{"compound": "amorphous InGaZnO4 (cooled at 3 K/ps)", "system": "O atom (bonded to 2 In and 1 Zn; 3.73 Å from the defect) at interstitial H (charge -1; as a hydroxyl; nearest metals Zn at 2.3 Å, Zn at 2.6 Å, Zn at 2.6 Å, In at 2.7 Å and Zn at 2.9 Å)", "method": "HSE06 on r2SCAN geometries", "remark": "such values missed their lab check; a learned potential made the glass; metals trap two of the electrons, and in HSE06 such forms are almost never as stable as charge +1; includes a lasting rearrangement of the glass", "C_Q(¹⁷O) [MHz]": 5.00}
{"compound": "non-crystalline In–Ga–Zn oxide with [In]:[Ga]:[Zn] = 3:1:2", "system": "O atom (bonded to 1 In, 1 Ga and 1 Zn; 3.77 Å from the defect) at interstitial H (charge +1; as a hydroxyl; nearest metals In at 2.6 Å, In at 2.7 Å, In at 2.7 Å, Zn at 2.9 Å and Ga at 3.0 Å)", "method": "LAK on r2SCAN geometries", "remark": "such values missed their lab check; a learned potential made the glass; the structure isn't a minimum in HSE06", "C_Q(¹⁷O) [MHz]": 4.50}
{"compound": "amorphous In-Ga-Zn oxide (In:Ga:Zn = 2:3:1)", "system": "O atom (bonded to 1 In, 1 Ga and 2 Zn; 3.41 Å from the defect) at an O vacancy (charge +2; the missing O was bonded to 1 In, 1 Ga and 1 Zn; nearest metals In at 2.8 Å, Zn at 2.9 Å, Ga at 3.1 Å, In at 3.3 Å and Ga at 3.5 Å)", "method": "LAK on r2SCAN geometries", "remark": "such values missed their lab check; a learned potential made the glass; includes a lasting rearrangement of the glass", "C_Q(¹⁷O) [MHz]": 1.56}
{"compound": "non-crystalline In–Ga–Zn oxide with [In]:[Ga]:[Zn] = 1:3:2", "system": "O atom (bonded to 2 In and 2 Zn; 3.72 Å from the defect) at interstitial H (charge -1; as a hydroxyl; nearest metals Zn at 2.5 Å, In at 2.7 Å, Ga at 2.8 Å, In at 2.8 Å and In at 3.0 Å)", "method": "HSE06 on r2SCAN geometries", "remark": "such values missed their lab check; a learned potential made the glass; metals trap two of the electrons, and in HSE06 such forms are almost never as stable as charge +1; includes a lasting rearrangement of the glass", "C_Q(¹⁷O) [MHz]": 2.55}
{"compound": "amorphous In-Ga-O with In:Ga = 1:1", "system": "O atom (bonded to 2 In and 2 Ga; 3.21 Å from the defect) at an O vacancy (charge 0; the missing O was bonded to 3 In and 1 Ga; nearest metals Ga at 1.8 Å, In at 1.8 Å, In at 2.2 Å, In at 2.5 Å and Ga at 3.3 Å)", "method": "HSE06 on r2SCAN geometries", "remark": "such values missed their lab check; a learned potential made the glass", "C_Q(¹⁷O) [MHz]": -2.15}
{"compound": "non-crystalline In–Ga–Zn oxide with [In]:[Ga]:[Zn] = 2:1:1", "system": "O atom (bonded to 4 In at 2.09 to 2.29 Å), pristine, quenched model 6", "method": "LAK on r2SCAN geometries", "remark": "such values missed their lab check; a learned potential made the glass", "C_Q(¹⁷O) [MHz]": -1.66}
{"compound": "non-crystalline In–Ga–Zn oxide with [In]:[Ga]:[Zn] = 4:2:3", "system": "O atom (bonded to 1 In and 3 Zn; 3.02 Å from the defect) at an O vacancy (charge +2; the missing O was bonded to 1 In, 1 Ga and 2 Zn; nearest metals Zn at 2.1 Å, In at 2.5 Å, Ga at 2.6 Å, Zn at 2.7 Å and Zn at 3.5 Å)", "method": "r²SCAN", "remark": "such values missed their lab check; a learned potential made the glass; includes a lasting rearrangement of the glass", "C_Q(¹⁷O) [MHz]": 2.19, "asymmetry parameter of the nuclear quadrupole interaction": 0.50}
{"compound": "amorphous In-Ga-Zn oxide (In:Ga:Zn = 1:2:1)", "system": "O atom (bonded to 1 In, 1 Ga and 1 Zn; 3.19 Å from the defect) at an O vacancy holding one H (charge -1; as H on metal; the missing O was bonded to 2 In and 1 Ga; nearest metals Ga at 1.6 Å, In at 1.9 Å, In at 2.3 Å, In at 3.2 Å and Zn at 3.3 Å)", "method": "HSE06 on r2SCAN geometries", "remark": "such values missed their lab check; a learned potential made the glass; metals trap two of the electrons, and in HSE06 such forms are almost never as stable as charge +1; the sign means little, as η is near 1", "C_Q(¹⁷O) [MHz]": -4.79}
{"compound": "amorphous In-Ga-Zn oxide (In:Ga:Zn = 5:1:3)", "system": "O atom (bonded to 3 In; 3.80 Å from the defect) at an O vacancy (charge 0; the missing O was bonded to 3 In; nearest metals In at 2.0 Å, Zn at 2.2 Å, In at 2.4 Å, In at 2.5 Å and In at 2.9 Å)", "method": "r²SCAN", "remark": "such values missed their lab check; a learned potential made the glass; the structure isn't a minimum in HSE06; it may ionize in a larger cell", "C_Q(¹⁷O) [MHz]": 6.60, "asymmetry parameter of the nuclear quadrupole interaction": 0.21}
{"compound": "amorphous In-Zn oxide (In:Zn = 1:1)", "system": "O atom (neighbours Zn at 1.97 Å (which has 4 O), In at 2.10 Å (5 O), In at 2.14 Å (5 O), In at 2.62 Å (5 O); 2.54 Å from the defect) at an O vacancy holding two H (charge 0; as two H on metals; the missing O was bonded to 3 In and 1 Zn; nearest metals Zn at 1.9 Å, In at 2.1 Å, In at 2.2 Å, In at 2.7 Å and Zn at 3.2 Å)", "method": "LAK on r2SCAN geometries", "remark": "such values missed their lab check; a learned potential made the glass", "C_Q(¹⁷O) [MHz]": 3.56, "asymmetry parameter of the nuclear quadrupole interaction": 0.75}
{"compound": "amorphous In-Ga-Zn oxide (In:Ga:Zn = 1:1:2)", "system": "O atom (bonded to 1 In, 1 Ga and 1 Zn; 3.15 Å from the defect) at an O vacancy (charge +2; the missing O was bonded to 2 In and 2 Zn; nearest metals Zn at 1.7 Å, In at 2.6 Å, Ga at 3.0 Å, Zn at 3.1 Å and Zn at 3.2 Å)", "method": "r²SCAN", "remark": "such values missed their lab check; a learned potential made the glass; includes a lasting rearrangement of the glass", "C_Q(¹⁷O) [MHz]": 7.04, "asymmetry parameter of the nuclear quadrupole interaction": 0.29}
{"compound": "amorphous Ga-Zn-O with Ga:Zn = 5:1", "system": "O atom (bonded to 2 Ga and 1 Zn; 3.99 Å from the defect) at interstitial H (charge +1; as a hydroxyl; nearest metals Ga at 2.5 Å, Zn at 2.6 Å, Ga at 2.8 Å, Ga at 3.4 Å and Zn at 3.5 Å)", "method": "LAK on r2SCAN geometries", "remark": "such values missed their lab check; a learned potential made the glass; includes a lasting rearrangement of the glass", "C_Q(¹⁷O) [MHz]": 5.07}
{"compound": "amorphous Ga-Zn oxide (Ga:Zn = 1:1)", "system": "O atom (bonded to 1 Ga and 3 Zn at 1.83 to 2.20 Å), defect-free, quenched sample 2", "method": "r²SCAN", "remark": "such values missed their lab check; a learned potential made the glass", "C_Q(¹⁷O) [MHz]": -1.40, "asymmetry parameter of the nuclear quadrupole interaction": 0.79}
{"compound": "non-crystalline In–Ga–Zn oxide with [In]:[Ga]:[Zn] = 3:2:1", "system": "O atom (bonded to 3 In and 1 Ga at 1.85 to 2.32 Å), pristine, quenched model 2", "method": "LAK on r2SCAN geometries", "remark": "such values missed their lab check; a learned potential made the glass; the sign means little, as η is near 1", "C_Q(¹⁷O) [MHz]": -2.60}
{"compound": "amorphous In-Ga-Zn oxide (In:Ga:Zn = 2:2:1)", "system": "O atom (of a hydroxyl; neighbours Zn at 1.98 Å (which has 4 O), In at 2.16 Å (5 O); H at 0.983 Å; 0.98 Å from the defect) at interstitial H (charge -1; as a hydroxyl; nearest metals In at 2.5 Å, Zn at 2.5 Å, In at 2.9 Å, Zn at 3.0 Å and In at 3.2 Å)", "method": "LAK on r2SCAN geometries", "remark": "such values missed their lab check; a learned potential made the glass; metals trap two of the electrons, and in HSE06 such forms are almost never as stable as charge +1; includes a lasting rearrangement of the glass", "C_Q(¹⁷O) [MHz]": 5.35, "asymmetry parameter of the nuclear quadrupole interaction": 0.85}
{"compound": "amorphous In-Ga-Zn oxide (In:Ga:Zn = 3:1:1)", "system": "O atom (bonded to 4 In; 3.81 Å from the defect) at an O vacancy (charge +2; the missing O was bonded to 2 In, 1 Ga and 1 Zn; nearest metals Zn at 2.1 Å, In at 2.4 Å, Ga at 2.5 Å, In at 2.7 Å and Zn at 3.3 Å)", "method": "HSE06 on r2SCAN geometries", "remark": "such values missed their lab check; a learned potential made the glass; includes a lasting rearrangement of the glass", "C_Q(¹⁷O) [MHz]": -2.10}